First-principles data

Task: estimate the r2SCAN meta-GGA result for AlY₂LaO in P4/mmm.
Answer: minimum Y–O interatomic distance 2.38 Å, minimum La–O interatomic distance 2.50 Å and minimum La–Al interatomic distance 3.37 Å